{"compound": "Cd2Zn2S3Se", "space_group": "Amm2", "method": "DFT (LDA)", "average electron effective mass [m_0]": 0.11}
{"compound": "Rb2AuAgS2", "space_group": "C2/m", "method": "DFT-r2SCAN", "average electron effective mass [m_0]": 0.38}
{"compound": "Ba2CdO3", "space_group": "Immm", "method": "TASK", "average electron effective mass [m_0]": 0.48}
{"compound": "MgCd2ZnSTe3", "space_group": "Amm2", "method": "DFT-PBEsol", "remark": "doubtful: the gap is so narrow that the bands may be inverted", "average electron effective mass [m_0]": 0.08}
{"compound": "InGaB3As5", "space_group": "Cm", "method": "DFT (LDA)", "remark": "doubtful: the gap is so narrow that the bands may be inverted", "average electron effective mass [m_0]": 0.35}
{"compound": "Mg2GeO4 (magnesium orthogermanate)", "space_group": "Imma", "method": "r2SCAN+D3(BJ)-ATM", "average electron effective mass [m_0]": 0.34}
{"compound": "CaAl2Ge2O8", "space_group": "P-3", "method": "PBEsol+D3", "average electron effective mass [m_0]": 0.44}
{"compound": "PtSnS2Se", "space_group": "C2/m", "method": "rVV10", "average electron effective mass [m_0]": 0.31}
{"compound": "CsK2Au3Br6", "space_group": "C2/m", "method": "DFT-r2SCAN", "average electron effective mass [m_0]": 0.57}
{"compound": "Ba6MgZnSe8", "space_group": "R32", "method": "SG4", "average electron effective mass [m_0]": 0.79}
{"compound": "CaMg3Ta2N6", "space_group": "P1", "method": "DFT-PBEsol", "average electron effective mass [m_0]": 1.21}
{"compound": "Al3BP3N", "space_group": "Pmm2", "method": "DFT-HSE06", "average electron effective mass [m_0]": 0.61}